Calculated properties

Rh$_5$V$_4$Sb$_5$ (space group No. 82) by DFT (r2SCAN) => cell volume per atom 19.2 Å3/atom
Ga$_2$Zn$_5$Ca (space group No. 71) by DFT (r2SCAN) => cell volume per atom 17.4 Å3/atom